{"compound": "Fe1 Ir7", "space_group": "Fm-3m, #225", "system": "5 GPa", "method": "r²SCAN", "remark": "not the ground state", "spin polarisation near the Fermi level [%]": -0.33, "largest local magnetic moment (spin contribution) [μ_B]": 3.481}
{"compound": "RuPdNi2", "space_group": "P4/mmm", "system": "on the lattice of MnPdNi2", "method": "r²SCAN", "spin polarisation near the Fermi level [%]": -59.28, "largest local magnetic moment (spin contribution) [μ_B]": 2.003}
{"compound": "Er1 Fe2 Si2", "space_group": "I4/mmm, #139", "system": "(001) in-plane biaxial strain of -2%", "method": "HSE06", "spin polarisation near the Fermi level [%]": 9.80, "largest local magnetic moment (spin contribution) [μ_B]": 2.990}
{"compound": "V6CuAu", "space_group": "Pm-3", "method": "r²SCAN+rVV10", "spin polarisation near the Fermi level [%]": 32.42, "largest local magnetic moment (spin contribution) [μ_B]": 0.358}
{"compound": "Ag4 Ni1 Rh1", "space_group": "Pmmm, #47", "system": "lattice parameters set to RhPdAg4 values", "method": "BLYP", "remark": "doubtful", "spin polarisation near the Fermi level [%]": -21.79}
{"compound": "chromium(III) selenide (Cr2Se3)", "space_group": "R-3c, #167", "method": "PBEsol", "remark": "doubtful: two programs disagree under PBEsol", "spin polarisation near the Fermi level [%]": 77.89}
{"compound": "Mn1 Nb1 Ru2", "space_group": "Fm-3m, #225", "method": "PBEsol", "spin polarisation near the Fermi level [%]": 58.29, "highest Gamma-point phonon wavenumber of the calculated cell [cm⁻¹]": 252.8, "largest local magnetic moment (spin contribution) [μ_B]": 3.422}
{"compound": "full-Heusler MnCo2Al", "method": "HSE06", "spin polarisation near the Fermi level [%]": -40.49, "largest local magnetic moment (spin contribution) [μ_B]": 3.948}
{"compound": "Ni5Ag3", "space_group": "Cmmm", "system": "on the lattice of Pd5Ag3", "method": "MVS", "spin polarisation near the Fermi level [%]": -79.35, "largest local magnetic moment (spin contribution) [μ_B]": 0.769}
{"compound": "cubic perovskite barium ruthenate", "method": "LDA", "spin polarisation near the Fermi level [%]": 2.70}
{"compound": "Fe1 Sb1 V1", "space_group": "P63/mmc, #194", "system": "+3% strain applied along the [1-100] axis", "method": "HSE06", "remark": "doubtful", "spin polarisation near the Fermi level [%]": 4.71, "largest local magnetic moment (spin contribution) [μ_B]": 2.569}
{"compound": "Ca1 Cu1 F6", "space_group": "R-3, #148", "method": "r²SCAN", "spin polarisation near the Fermi level [%]": 100, "largest local magnetic moment (spin contribution) [μ_B]": 0.658}
{"compound": "Se1 Te7 V4", "space_group": "P3m1, #156", "method": "r²SCAN+D3(BJ)", "spin polarisation near the Fermi level [%]": 53.46, "largest local magnetic moment (spin contribution) [μ_B]": 1.585}
{"compound": "L12 Pt3Ni", "space_group": "Pm-3m", "system": "+2.25% shear strain between [110] and [001]", "method": "optB88-vdW", "remark": "doubtful", "spin polarisation near the Fermi level [%]": -42.92, "energy difference ΔE with respect to the unstrained lattice [meV/atom]": 2.189}
{"compound": "Au1 Co1 P2 Sr2", "space_group": "P-6m2, #187", "method": "MGGAC", "remark": "doubtful", "spin polarisation near the Fermi level [%]": -77.78, "largest local magnetic moment (spin contribution) [μ_B]": 1.697}
{"compound": "Hf1 K2 O6 Ru1", "space_group": "Fm-3m, #225", "method": "HSE06", "spin polarisation near the Fermi level [%]": 99.99, "largest local magnetic moment (spin contribution) [μ_B]": 1.300}
{"compound": "Ba2 Cr1 O6 Te1", "space_group": "Fm-3m, #225", "method": "PBEsol", "remark": "doubtful: two programs disagree under PBEsol", "spin polarisation near the Fermi level [%]": 87.05}
{"compound": "Ga2 Ni1 Rh3", "space_group": "P-3m1, #164", "system": "sheared by +1.5% between the [0001] and [11-20] axes", "method": "PBEsol", "remark": "doubtful: two programs disagree under PBEsol", "spin polarisation near the Fermi level [%]": -21.72}